First-principles data

ordered Mg0.5Zn0.5S (11-20) (space group P3m1, no. 156), t_film = 7.8 Å by hybrid DFT (HSE06) -> specific surface energy 0.48 J/m^2